Al (space group Fm-3m), free-standing 0.4 nm thick (100) film, 2 atomic layers, 300 K, current along [001]
functional: DFT (r2SCAN)
remark: not checked against measurements
Sharvin conductance per unit width: 9.10 G₀/nm
ballistic conductance per unit cross-sectional area: 1.77 ×10¹⁵ S/m²
ballistic G/A as a fraction of the bulk value: 1.20
relative conductivity σ/σ_bulk (constant-τ approximation, same τ for both): 1.10

gas-phase reaction P(OEt)3 + H2O → P(OH)(OEt)2 + EtOH
functional: r2SCAN-D4//PBE0-D3(BJ)
remark: not checked against measurements; the barrier from the reactants' complex may be much higher
ΔH^‡ at 298 K for one step, referenced to isolated reactants: 138.1 kJ/mol

bare Ru(0001) slab, Si atom (in Cl3Si; bonded to 3 Cl, and to 2 Ru of the surface) of reacted SiCl4 (split into Cl3Si (on Ru) and Cl (on Ru)), coverage 0.99 per nm²
functional: RPBE ΔSCF on r2SCAN+rVV10 geometries
remark: not checked against measurements; other products may be lower
Si 2p3/2 chemical shift from silicon bonded to 4 Cl in the free SiCl4 molecule, vacuum-referenced by adding the adsorbate-free surface's work function: -3.73 eV

TaHI4* + H* → TaI4* + H2* on Al-terminated Al3Ta(110)
functional: r2SCAN+rVV10//rev-vdW-DF2
remark: the same calculation in rev-vdW-DF2 missed its lab check
activation barrier from reactants adsorbed at infinite separation: 1.28 eV